PbSn2SSe2 (space group P-3m1), -3.6% biaxial strain in the (11-20) plane, other dimensions held by GGA-PBEsol (remark: doubtful) → energy relative to the unstrained cell 32.03 meV/atom
rhombohedral NaNCO (space group R3m), uniaxially strained by +0.8% along [0001] by PET-OMat-S (machine-learned potential) → energy relative to the unstrained cell 0.230 meV/atom, uniaxial stress, positive in tension 0.603 GPa